Simulation summary

With r2SCAN+rVV10, we obtain for Rb2TlIrCl6 [No. 59] a theoretical least direct gap with spin-orbit coupling of 1.77 eV.
With r2SCAN+rVV10, we obtain for Cd2ZnAsI3 [No. 6] a theoretical least direct gap with spin-orbit coupling of 1.39 eV.
Calculations on Tl2ReOCl5 [No. 107] with r2SCAN+rVV10 yield a theoretical least direct gap with spin-orbit coupling of 1.08 eV.
Calculations on Tl5AuCl8 [No. 82] with r2SCAN+rVV10 yield a theoretical least direct gap with spin-orbit coupling of 0.77 eV.
With r2SCAN+rVV10, we obtain for Ba2Te3 [P-1] a theoretical least direct gap with spin-orbit coupling of 1.03 eV.
With r2SCAN+rVV10, we obtain for Rb2TlNbS4 [No. 82] a theoretical least direct gap with spin-orbit coupling of 1.92 eV.
With r2SCAN+rVV10, we obtain for Hg3OCl2 [No. 2] a theoretical least direct gap with spin-orbit coupling of 2.43 eV.
With DFT-r2SCAN, we obtain for Ra2SrF6 [Immm] a theoretical least direct gap with spin-orbit coupling of 6.58 eV.
Calculations on CuTaF6 [No. 12] with r2SCAN+rVV10 yield a theoretical least direct gap with spin-orbit coupling of 1.70 eV.
With r2SCAN+rVV10, we obtain for RbCuThTe3 [No. 63] a theoretical least direct gap with spin-orbit coupling of 1.31 eV.
With DFT-r2SCAN, we obtain for MgIn2HfO6 [No. 146] a theoretical least direct gap with spin-orbit coupling of 3.27 eV.
Calculations on La2PoO2 [No. 139] with DFT-r2SCAN yield a theoretical least direct gap with spin-orbit coupling of 1.66 eV.